{"compound": "cubic Ti3Al3C", "space_group": "Fd-3m", "method": "r²SCAN", "shear modulus [GPa]": 99, "E [GPa]": 240}
{"compound": "cubic CsFeO2", "method": "harmonic phonons in HSE06 (with PBEsol+U's Born charges)", "HSE06 highest zone-center phonon frequency without the non-analytical correction [1/cm]": 853, "minimum phonon frequency ω_min from the HSE06 hybrid functional (negative if imaginary, otherwise 0) [1/cm]": -116, "lowest ω_opt(Γ) from HSE06 (< 0 if imaginary) [1/cm]": -116, "minimum phonon frequency over cell-doubling q-points from HSE06 (negative values denote imaginary frequencies) [1/cm]": -116, "phonon ω_max (HSE06) [1/cm]": 855}
{"compound": "orthorhombic LiCd2InSe4", "space_group": "Pmn21", "method": "TASK", "calculated energy difference ΔE_g between the smallest direct and fundamental band gaps in TASK [eV]": 0.00}
{"compound": "triclinic Bi17W3O34", "space_group": "P1", "method": "r2SCAN+U+rVV10, with HSE06's ε∞", "static relative permittivity": 29.9}